{"formula": "F segregant at the Σ11 (113)[11̄0] STGB in fcc Au", "case": "areal solute density 1/0.71 nm⁻²", "xc": "r2SCAN", "remark": "not checked against measurements", "solute energy at the fracture surface, left in place after cleavage, relative to substitutional solution in bulk Au (negative = segregates) [eV]": -0.80}